First-principles data

| compound | case | theory | remark | result |
|---|---|---|---|---|
| fragmentation of surface-bound SiH3SiH2SiH2 into surface-bound SiH2SiH2 and SiH3 on the silicon-terminated (10-11) face of MoSi2 in its hexagonal form | - | harmonic transition-state theory on rev-vdW-DF2 | this method missed its lab check on barriers; a bond is so stretched that an adsorbate may be little more than its pieces; only an estimate, as no saddle converged; further bonds break past the saddle | log10 of the forward rate coefficient in s⁻¹ at 200 °C 4.2; log10 of the forward rate coefficient in s⁻¹ at 300 °C 5.7; log10 of the forward rate coefficient in s⁻¹ at 400 °C 6.8 |
| amorphous-phase InGaZnO4 | Zn atom (bonded to 6 O; to 5 O without the defect; 3.22 Å from the defect) at an O vacancy holding one H (charge +1; as H on metal; the missing O was bonded to 1 In, 1 Ga and 2 Zn; nearest metals Ga at 1.9 Å, Zn at 2.3 Å, Zn at 2.4 Å, In at 2.5 Å and Zn at 3.2 Å) | r²SCAN | such values missed their lab check; a learned potential made the glass | ⁶⁷Zn NMR quadrupolar coupling parameter C_Q -11.1 MHz; quadrupolar asymmetry parameter ηQ 0.52 |
| alpha-aluminum(III) oxide | La replacing Al | DD-RSH-CAM | a charge may not be stable | zero-phonon line (ZPL) for electron capture at q = +1 8.02 eV; relaxation energy E_rel (electron capture, initial charge +1) 1.92 eV; average phonon energy ⟨ħω⟩ for electron trapping at a defect of charge +1 84 meV; S (Huang–Rhys, lower bound) for e⁻ capture at q = +1 22.7; classical ΔEb for nonradiative electron capture at charge +1 4.85 eV; photoluminescence peak energy for radiative recombination of a conduction-band electron with the defect in charge state +1 6.10 eV |
| 4-atom copper cluster adsorbed on the (2×1)-reconstructed Si(100) surface passivated by one OH and one H per dimer, with all OH aligned on one side of the row | lowest total energy among the structures sampled, no cluster-surface reaction | rev-vdW-DF2 | the same calculation in r2SCAN+rVV10 missed its lab check; an atom lies within the surface; rests on an intact structure that is metastable against reacting with the surface; the flat form isn't level | E_f/atom, referenced to the bulk metal 1.17 eV; cohesive energy per atom of the adsorbed cluster, including its bonding to the surface, vs. free atoms (positive = bound) 2.43 eV; energy cost of dividing into two surface-bound clusters with 2 and 2 atoms 0.82 eV |
| carbon-bridged OSG (SiCOH) with bridging CH2:O = 1:3 (model Si32C16O48H32) | one H2 molecule, site: one cell's bottleneck, ring: 8 Si, 2 C, 6 O, center to nearest atom of undisturbed glass: 1.54 Å, shortest contact: H–H 2.17 Å | rev-vdW-DF2 on r2SCAN+rVV10 geometries | not checked against measurements; the glass is a bond-switching model; the top is approximate, as no saddle converged | overall permeation barrier along the optimal minimum-energy path (MEP) through the glass, referenced to the isolated gas species 0.30 eV; energy barrier for diffusion along the easiest path through the glass (highest point minus lowest-energy site) 0.44 eV |
| HfO2:Al,Ce (antipolar Pbca, Al = 12.5% of cations, Ce = 6.25% of cations, compensating V_O = 3.12% of O sites) | stress-free, Hf26Al4Ce2O62 SQS supercell, one configuration | r2SCAN+rVV10 | not checked against measurements | minimum pseudocubic lattice parameter 5.002 angstrom; intermediate-length cell edge in the pseudocubic setting 5.040 angstrom; largest of the three pseudocubic cell lengths 5.149 angstrom |
| N2H4 adsorbed on hydroxylated bixbyite Y2O3(111), with 3.1 bridging OH per nm² | coverage 0.52 per nm², intact | r2SCAN+rVV10 | not checked against measurements | E_ads (negative for stable adsorption) -1.28 eV |
| decomposition of adsorbed SiH3Cl to adsorbed SiH3 and adsorbed Cl on silicon-terminated CoSi2(111) with 16.1 preadsorbed silicon atoms per square nanometer | slab cell with a surface area of 1.12 nm² | harmonic transition-state theory on RPBE//rev-vdW-DF2 | - | log10 of the reverse rate constant in s⁻¹ at 300 °C, per site at unit coverages -3.1; base-10 logarithm of the reactive sticking coefficient at 300 °C -13.0 |
| prereaction complex for the ligand exchange RhCl(PF3)2(g) + SiH2Cl2(g) → RhH(PF3)2(g) + SiHCl3(g) | multiplicity = 1 | PW6B95-D3(BJ)//ωB97X-D3(BJ) | not checked against measurements | enthalpy relative to the separated reactants at 298 K -81.1 kJ/mol |
| amorphous In-Ga-Zn-O (In:Ga:Zn = 4:1:1) | Zn atom (bonded to 5 O; 3.63 Å from the defect) at an O vacancy holding one H (charge -1; as H on metal; the missing O was bonded to 3 In and 1 Zn; nearest metals Ga at 1.7 Å, In at 1.7 Å, In at 2.5 Å, In at 2.9 Å and Zn at 3.2 Å) | LAK on r2SCAN geometries | such values missed their lab check; a learned potential made the glass; metals trap two of the electrons, and in HSE06 such forms are almost never as stable as charge +1; the sign means little, as η is near 1 | ⁶⁷Zn NMR quadrupolar coupling parameter C_Q -17.1 MHz |
| V_O defect in the interface region of a-HfO2 on a-InGaZn4O7 | site in the amorphous InGaZn4O7 film, 4.0 Å off interface 2, bonds to 1 gallium and 2 zinc | HSE06 | one site in one model | total spin magnetization in charge state +2 0.00 μB; closest Zn–Zn distance across the vacancy at charge +2 3.73 angstrom |
| amorphous In-Ga-Zn-O (In:Ga:Zn = 2:1:3) | H atom (neighbours Zn at 1.54 Å (which has 3 O), In at 2.20 Å (5 O); nearest O at 2.34 and 2.42 Å) at an O vacancy holding one H (charge -1; as H on metal; the missing O was bonded to 1 In, 2 Ga and 1 Zn; nearest metals Ga at 1.3 Å, In at 1.7 Å, Zn at 2.7 Å, Ga at 3.1 Å and Zn at 3.3 Å) | r²SCAN | such values missed their lab check, which had only other elements; a learned potential made the glass; metals trap two of the electrons, and in HSE06 such forms are almost never as stable as charge +1 | ²H quadrupole coupling constant C_Q 0.068 MHz; quadrupolar asymmetry parameter ηQ 0.23 |
| In-Ga-O in the amorphous phase (In:Ga at. ratio 1:5) | Ga atom (neighbours O at 1.86, 1.89 and 1.89 Å; nearest metal Ga at 2.80 Å; 1.6 Å from the defect) with the most spin in its sphere at an O vacancy (charge +1; the missing O was bonded to 3 Ga; nearest metals Ga at 1.6 Å, Ga at 1.8 Å, Ga at 2.1 Å, Ga at 3.2 Å and Ga at 3.9 Å) | LAK on r2SCAN geometries | a learned potential made the glass; this form is never the stable one in HSE06 | integrated s spin density within the atom's PAW sphere 0.083 electrons; α minus β p-electron population in the atom's PAW sphere 0.096 electrons; d spin density integrated over the atom's PAW sphere 0.012 electrons |
| S-doped GaAs (F-43m, 6.9×10²⁰ cm⁻³, 3.12% of As sites substituted) | non-SOC calculation, ordered array of neutral impurities, host at its undoped r2SCAN lattice constants | HSE06 on r2SCAN geometries | not checked against measurements; the sampled k-points may miss some valleys | εF − εc 0.765 eV |
| In-Ga-O in the amorphous phase (In:Ga at. ratio 2:1) | O atom (bonded to 3 In and 1 Ga; 3.85 Å from the defect) at an O vacancy holding one H (charge +1; as H on metal; the missing O was bonded to 2 In and 1 Ga; nearest metals Ga at 1.9 Å, In at 2.0 Å, In at 2.1 Å, Ga at 3.4 Å and In at 3.6 Å) | HSE06 on r2SCAN geometries | such values missed their lab check; a learned potential made the glass | ¹⁷O quadrupolar coupling constant C_Q -1.72 MHz |
| 2L PtS2 with antiparallel AbC-AcB stacking order | out-of-plane pressure of 4 GPa, stacking labeled bottom to top, anions in uppercase | rev-vdW-DF2 with spin-orbit coupling | not checked against measurements | V_top − V_bottom (mean electrostatic potential at each layer's atoms) 147.2 mV |